Calculated properties

CdAgCl3 in P-31m / r²SCAN+D4 (remark: doubtful) / directionally averaged hole effective mass (harmonic mean): 1.500 m_0
Li$_{2}$O$_{4}$RhTl in P2/m / SevenNet-0 (machine-learned potential) / min. optical phonon freq. at Γ (imag. as negative): -151.9 cm⁻¹
Al$_{2}$AsGa$_{2}$N$_{3}$ in P3m1, +1% biaxial strain in the (0001) plane / PET-MAD-S 1.6 (machine-learned potential) (remark: without LO-TO splitting) / ω$_{max}$(Γ): 707 cm⁻¹
ClCsF$_{6}$ in R-3m, +2% uniaxial strain along [11-20], other dimensions held / r2SCAN meta-GGA / low-frequency dielectric constant: 7.8